* Ta in place of Zr at the 180° domain wall on (010) in polar orthorhombic (Pca21) ZrO2, with the tetragonal pattern reversed and the polar layers in register, which is locally Pbca, charge +1, defect at (0, 0, 0) of the non-polar parent's cell, one defect per 54 Å² of wall, wall moving with oxygen crossing the cation plane: r2SCAN on r2SCAN+rVV10 geometries (remark: not checked against measurements; uncorrected for its images' field, which can attract the wall) energy barrier for the DW to step through the point defect, easy direction of motion 0.806 eV, energy barrier for the DW to step through the point defect, hard direction of motion 0.806 eV, overall activation energy for the domain wall to cross the defect, easier direction 0.849 eV, overall barrier to wall passage through the defect, higher-barrier direction 0.851 eV
* protonic defect bonded to O at the (110) 180° domain wall of ferroelectric orthorhombic HfO2 (space group Pca2₁), with the tetragonal pattern reversed and the polar layers in register, charge +1, defect at (0.25, 0.75, 0.25) of the non-polar parent's cell, 3-fold O site, one defect per 73 Å² of wall, wall moving with oxygen crossing the cation plane: r2SCAN+rVV10 (remark: not checked against measurements; depends on the cell's width; a lower path may be missing; uncorrected for its images' field, which can attract the wall) energy barrier for the DW to step through the point defect, easy direction of motion 0.216 eV, energy barrier for the DW to step through the point defect, hard direction of motion 0.320 eV, overall activation energy for the domain wall to cross the defect, easier direction 0.419 eV, overall barrier to wall passage through the defect, higher-barrier direction 0.419 eV
* Mn in place of Ti paired with a vacancy of O at the 180° domain wall on (100) in tetragonal PbTiO3, with a and b clamped to SrTiO3, charge 0, defect at (0.5, 0.5, 0.5) and (0.5, 0, 0.5) of the non-polar parent's cell, one defect per 65 Å² of wall, wall moving held flat: r2SCAN+rVV10 (remark: not checked against measurements) energy barrier for the DW to step through the point defect, easy direction of motion 0.107 eV, energy barrier for the DW to step through the point defect, hard direction of motion 0.107 eV, overall activation energy for the domain wall to cross the defect, easier direction 0.775 eV, overall barrier to wall passage through the defect, higher-barrier direction 0.776 eV, DW migration barrier, defect-free, same wall area 0.317 eV
* vacant O site at the 180° domain wall lying in the (010) plane of the polar o-phase (Pca2₁) of HfO2, with the tetragonal pattern kept and the polar layers in register, charge +1, defect at (0.25, 0.75, 0.25) of the non-polar parent's cell, 3-fold O site, one defect per 53 Å² of wall, wall moving with oxygen staying in its cation tetrahedron: PBEsol on r2SCAN+rVV10 geometries (remark: not checked against measurements; a lower form on the path isn't counted; uncorrected for its images' field, which can attract the wall) energy barrier for the DW to step through the point defect, easy direction of motion 0.028 eV, energy barrier for the DW to step through the point defect, hard direction of motion 0.028 eV, overall activation energy for the domain wall to cross the defect, easier direction 0.299 eV, overall barrier to wall passage through the defect, higher-barrier direction 0.305 eV